We ran r2SCAN+D3(BJ)-ATM+SOC on Mo_Ti in Heusler AlPd₂Ti (1 in 8) and found that its substitutional energy is 2.41 eV.

When Cr substituting for Pd in pyrite-type PdN2 (Pa-3) (1 in 16) is calculated with HSE (remark: doubtful: it includes the strain energy of another functional's geometry), the substitutional energy is -0.82 eV.

When K4InBr2Cl3 (C2/m) is calculated with HSE12s, the calculated VBM–CBM gap is 3.97 eV.

We ran HSE on Cl₄O₂PdPt₃ (C2/m) and found that its formation energy is -0.52 eV/atom.

When a (110)-oriented Au₄Ca₅In surface (P4/mmm) (10.1 Å film) is calculated with HSE, the electron work function is 2.90 eV.

When neutral V_Cu in Cu₂GeTi (P4/mmm) (32-atom cell) is calculated with GGA-PBEsol, the density of states N(E) averaged over approximately E_F ± 0.4 eV is 0.605 states/eV per atom.

We ran GGA-PBEsol on Zn_Cu in Al₁₀Cu₂Pt₃ (I4/mmm) (1 in 4) and found that its density of states N(E) averaged over approximately E_F ± 0.4 eV is 0.359 states/eV per atom.

We ran r²SCAN on Zr2HF (P-4m2) (remark: doubtful: the cell and its end members may not have kept one structure) and found that its ΔH_mix relative to ZrH (P42/mmc) and ZrF (P42/mmc) is -44.72 meV per atom.

When a (010)-oriented Mn₂S₄Ti surface (C2/m) (8.2 Å film) is calculated with HSE03 (remark: doubtful), the electron work function is 5.27 eV.

We ran HSE on a (100) film of Ni2InSn2 (about 9 Å thick ({100} on the underlying tetragonal axes), with Bi for the outermost Sn) and found that its calculated VBM–CBM gap is 0.00 eV.

We ran MACE-MPA-0 (machine-learned potential) on CoIrTa (P6₃/mmc) and found that its elastic stiffness coefficient c44 is 113.0 GPa and its Voigt-Reuss-Hill Poisson ratio ν_VRH is 0.317.

When a (100)-oriented B₂Mn₂Zr surface (I4/mmm) (11.8 Å film) is calculated with GGA-PBEsol, the electron work function is 4.42 eV.